First-principles data

Ti$_{2}$VMoC$_{4}$ (R3m, no. 160), Mn-on-vanadium substitution (Mn$_{V}$), site fraction 1/4 by HSE06 (remark: doubtful) → net spin moment of the cell 4.825 μB
MoBiF$_{6}$ (R$\bar{3}$, no. 148), neutral Mo on the Bi site (MoBi), 32-atom simulation cell by LDA (remark: doubtful) → net spin moment of the cell 9 μB, largest spin moment on one atom 2.864 μB